When orthorhombic MgAg₃ intermetallic [Pmmn] is calculated with TM, the reflectance (589 nm) is 89.76 %, the imaginary part of the refractive index at 589 nm is 4.192, the refractive index n (λ = 193 nm) is 0.824 and the imaginary part of the refractive index at 193 nm is 1.312.
When hexagonal Ni₂SnSb (nickel tin antimonide) [P6̄m2] (+2.25% equibiaxial strain in (112̄0), other strain components zero) is calculated with PBEsol, the reflectance (589 nm) is 53.75 %, the refractive index n (λ = 589 nm) is 2.498, the imaginary part of the refractive index at 589 nm is 3.061, the refractive index n (λ = 193 nm) is 1.080 and the imaginary part of the refractive index at 193 nm is 2.128.
We ran PBEsol on BaYMn2O6 [P4/mmm] and found that its reflectance (589 nm) is 15.47 %, its refractive index n (λ = 589 nm) is 1.971, its imaginary part of the refractive index at 589 nm is 0.708, its refractive index n (λ = 193 nm) is 2.120, its imaginary part of the refractive index at 193 nm is 1.096 and its min. optical phonon freq. at Γ (imag. as negative) is -97.04 1/cm.
When tetragonal CoV₂Si₂ (cobalt vanadium silicide) [P4/mbm] is calculated with r2SCAN, the reflectance (589 nm) is 54.11 %, the refractive index n (λ = 589 nm) is 4.292, the refractive index n (λ = 193 nm) is 2.246 and the imaginary part of the refractive index at 193 nm is 1.794.
When tetragonal Hf₇Ru intermetallic [I4/mmm] is calculated with PBEsol, the reflectance (589 nm) is 59.69 %, the refractive index n (λ = 589 nm) is 2.784, the imaginary part of the refractive index at 589 nm is 3.648, the refractive index n (λ = 193 nm) is 1.348 and the imaginary part of the refractive index at 193 nm is 2.294.
We ran PBEsol on tetragonal Au₂Ag₂Ga intermetallic [P4/mbm] and found that its reflectance (589 nm) is 75.18 %, its refractive index n (λ = 589 nm) is 1.133, its imaginary part of the refractive index at 589 nm is 3.703 and its imaginary part of the refractive index at 193 nm is 1.415.
We ran r2SCAN on orthorhombic SrMg₂Pd intermetallic [Cmcm] (lattice parameters set to SrMg₂Cu values) and found that its reflectance (589 nm) is 66.01 %, its refractive index n (λ = 589 nm) is 1.288, its imaginary part of the refractive index at 589 nm is 3.150, its refractive index n (λ = 193 nm) is 0.703 and its imaginary part of the refractive index at 193 nm is 1.119.
We ran r2SCAN on rhombohedral Mg₃IrO₆ (magnesium iridium oxide) [R3̄] ((0001) biaxial strain, ε = -2%) and found that its reflectance (589 nm) is 30.08 %, its refractive index n (λ = 589 nm) is 1.726, its imaginary part of the refractive index at 589 nm is 1.563, its refractive index n (λ = 193 nm) is 2.229 and its imaginary part of the refractive index at 193 nm is 1.315.
We ran r2SCAN+rVV10 on hexagonal AlB₃N₃As [P6̄m2] and found that its reflectance (589 nm) is 24.65 %, its refractive index n (λ = 589 nm) is 2.959, its imaginary part of the refractive index at 589 nm is 0.181, its refractive index n (λ = 193 nm) is 2.828 and its imaginary part of the refractive index at 193 nm is 1.028.
When orthorhombic In₂O (indium oxide) [Imma] is calculated with PBEsol, the reflectance (589 nm) is 59.77 %, the refractive index n (λ = 589 nm) is 2.089, the imaginary part of the refractive index at 589 nm is 3.351, the refractive index n (λ = 193 nm) is 0.856 and the imaginary part of the refractive index at 193 nm is 1.735.
When HfAg5 [P4/mmm] is calculated with LDA, the reflectance (589 nm) is 76.17 %, the refractive index n (λ = 589 nm) is 1.310, the refractive index n (λ = 193 nm) is 1.052 and the imaginary part of the refractive index at 193 nm is 1.575.
We ran r2SCAN on Zr5TaSi4 [P4/m] and found that its reflectance (589 nm) is 49.36 %, its refractive index n (λ = 589 nm) is 3.267, its imaginary part of the refractive index at 589 nm is 2.756, its refractive index n (λ = 193 nm) is 2.210 and its imaginary part of the refractive index at 193 nm is 2.366.
We ran PBEsol on tetragonal IrRh₂Pt₁₂ intermetallic [I4/m] (external pressure of 20 GPa) and found that its reflectance (589 nm) is 78.99 %, its imaginary part of the refractive index at 589 nm is 5.493, its refractive index n (λ = 193 nm) is 1.042 and its imaginary part of the refractive index at 193 nm is 1.505.
We ran AM05 on AlB2-type NbB₂ [P6/mmm] (strained +4.5% in shear between [112̄0] and [0001]) and found that its reflectance (589 nm) is 69.59 %, its refractive index n (λ = 589 nm) is 2.061, its imaginary part of the refractive index at 589 nm is 4.212, its refractive index n (λ = 193 nm) is 2.453 and its imaginary part of the refractive index at 193 nm is 2.222.
When trigonal Si₂Te₃ [P3̄1m] is calculated with TM, the reflectance (589 nm) is 43.78 %, the refractive index n (λ = 589 nm) is 4.440, the imaginary part of the refractive index at 589 nm is 1.412, the refractive index n (λ = 193 nm) is 1.020 and the imaginary part of the refractive index at 193 nm is 2.361.
When tetragonal RhPtAl₂ intermetallic [P4/mmm] is calculated with LAK, the reflectance (589 nm) is 40.96 %, the refractive index n (λ = 589 nm) is 2.132, the imaginary part of the refractive index at 589 nm is 2.153, the refractive index n (λ = 193 nm) is 2.207 and the imaginary part of the refractive index at 193 nm is 1.512.
When monoclinic In₂ZnSiO₄ [C2/m] (+4.5% equibiaxial strain in (001), other strain components zero) is calculated with r2SCAN, the reflectance (589 nm) is 46.81 %, the refractive index n (λ = 589 nm) is 2.642, the imaginary part of the refractive index at 589 nm is 2.570, the refractive index n (λ = 193 nm) is 1.453 and the imaginary part of the refractive index at 193 nm is 0.850.
When A15 Nb₃Si ((111) biaxial strain, ε = -2.4%) is calculated with r2SCAN, the reflectance (589 nm) is 56.80 %, the refractive index n (λ = 589 nm) is 3.735, the imaginary part of the refractive index at 589 nm is 3.487, the refractive index n (λ = 193 nm) is 1.875 and the imaginary part of the refractive index at 193 nm is 2.387.
We ran rev-vdW-DF2 on monoclinic Ta₃SBr₇ [Cm] (uniaxially strained by -1.5% along [010]) and found that its reflectance (589 nm) is 25.70 %, its refractive index n (λ = 589 nm) is 2.992, its imaginary part of the refractive index at 589 nm is 0.414, its refractive index n (λ = 193 nm) is 2.612 and its imaginary part of the refractive index at 193 nm is 1.654.
When hexagonal ZnTe (zinc telluride) [P6₃/mmc] (external pressure of 4 GPa) is calculated with vdW-DF2, the reflectance (589 nm) is 33.10 %, the refractive index n (λ = 589 nm) is 3.503, the imaginary part of the refractive index at 589 nm is 0.817, the refractive index n (λ = 193 nm) is 1.173 and the imaginary part of the refractive index at 193 nm is 1.761. When ZnTe (cubic, point group -43m, F-43m) at ambient pressure is measured, the refractive index is 3.06 (single crystal, at 589 nm).
When orthorhombic Fe₅CoGa₂ intermetallic [Pbam] is calculated with r2SCAN, the reflectance (589 nm) is 65.77 %, the refractive index n (λ = 589 nm) is 2.483, the imaginary part of the refractive index at 589 nm is 4.109, the refractive index n (λ = 193 nm) is 1.621 and the imaginary part of the refractive index at 193 nm is 1.875.
We ran TM on tetragonal NbAg₅ intermetallic [P4/mmm] and found that its reflectance (589 nm) is 66.99 %, its refractive index n (λ = 589 nm) is 1.668, its imaginary part of the refractive index at 589 nm is 3.618, its refractive index n (λ = 193 nm) is 1.010 and its imaginary part of the refractive index at 193 nm is 1.549.
When orthorhombic Ni₅ZnAl₂ intermetallic [Cmmm] is calculated with TASK, the reflectance (589 nm) is 64.60 %, the refractive index n (λ = 589 nm) is 2.197, the imaginary part of the refractive index at 589 nm is 3.821, the refractive index n (λ = 193 nm) is 1.500 and the imaginary part of the refractive index at 193 nm is 1.867.
We ran HSE06 on MgCd2Zn2O5 [C2221] and found that its reflectance (589 nm) is 15.52 %, its refractive index n (λ = 589 nm) is 2.297, its imaginary part of the refractive index at 589 nm is 0.072, its refractive index n (λ = 193 nm) is 1.864 and its imaginary part of the refractive index at 193 nm is 0.440.